Simulation summary

YPtSn (11-21) (P-62m), terminated by 2 Pt over 2 Y / r2SCAN meta-GGA / work function φ 3.6 eV
VAlAsO (110) (P4/nmm), terminated by a half-occupied layer of AlAs over VO / r2SCAN meta-GGA / work function φ 4.8 eV
NiAs-type ScTe (10-11) (P63/mmc), terminated by Te over Sc / r2SCAN+rVV10 / work function φ 3.9 eV
Th3In5 (Cmcm), (001) surface, ending in ThIn3 over In / r2SCAN meta-GGA / work function φ 3.8 eV